First-principles data

compound; space group; method; net moment [μB per atom]
La8FeAg2; C2/m; r2SCAN meta-GGA; 0.24
Sc2Ti2Ge2C; I4/mmm; r2SCAN meta-GGA; 0.24
Cs5TcO4Cl2; Amm2; r2SCAN+rVV10; 0.00
Zn4FeSe5; R3m; r2SCAN meta-GGA; 0.00
Y3Sb; P42/n; r2SCAN+rVV10; 0.00
Ce2CS; R-3m; r2SCAN meta-GGA; 0.00
CrNi9Sn2; P4/mmm; r2SCAN meta-GGA; 0.16
Sc4P2Se; R-3m; r2SCAN meta-GGA; 0.00
Ta2VCo9; P4/mmm; r2SCAN meta-GGA; 0.46
K2ZrNb6Cl18; R-3; r2SCAN meta-GGA; 0.07
Fr2EuInI6; Fm-3m; r2SCAN+rVV10; 0.00